| Compound | Method | Remark | Result |
|---|---|---|---|
| ZrO2(11-1) (P21/c)/Ag2GeS3(100) (Cmc21) interface | r²SCAN+rVV10 | - | work of separation (WoS) 0.41 J/m^2; d_min (film–substrate) 2.38 Å; interface dipole -0.31 eV |
| Nb3Au(100) (Pm-3n)/Y3TaO7(010) (C2221) interface | r²SCAN+rVV10 | - | d_min (film–substrate) 2.17 Å; interface dipole 1.07 eV |
| Cr3Si/GaN(10-10) interface | DFT-r2SCAN | - | interfacial energy per unit area (γ_int) 2.54 J/m^2 |
| Sb/BP(001) interface | r²SCAN with HSE06 band edges | this method failed a lab check: a barrier's change between two contacts on one III–V crystal; this method failed a lab check: a barrier's change between two nitrides or other such compounds on Si or Ge | barrier height Φ_Bn 0.74 eV; barrier height Φ_Bp 1.21 eV |